DFT results

formula; space group; method; rate of change of the top mode's frequency with pressure [cm-1/GPa]; Grüneisen parameter γi of the highest-wavenumber mode; minimum phonon Gruneisen parameter with a low-frequency cutoff of 50 cm-1; incompressibility [GPa]
tetragonal LaRuGe; P4/nmm; r²SCAN; 3.3; 0.90; 0.4; 67